Simulation summary

We ran DFT (r2SCAN) on InSbO3 (R3m, rhombohedral) and found that its lattice constant a is 5.967 Å, its lattice constant c is 7.699 Å, its density is 5.972 g/cm³ and its mean distance to the nearest neighbour is 2.019 Å.
We ran DFT (r2SCAN) on BaCaGe4O10 (P1, triclinic) and found that its volume is 12.1 Å³/atom.